r2SCAN on HSE06 geometries gives vanadium (V, which isn't a vacancy) on Si's site next to interstitial H in 4H-SiC (P63mc) (4H polytype, charge -2, spin 1, on the quasi-cubic site of Si, about Cs symmetry, nucleus: Si with 4 C at 1.83 to 1.90 Å, 3.16 Å from the atom with the most spin, mean of 3 alike) (remark: the isotropic part lacks core polarization) an isotropic ²⁹Si hyperfine parameter A_iso of -18.4 MHz and an anisotropic part b of the silicon-29 hyperfine interaction (where A∥ = a + 2b) of -0.62 MHz.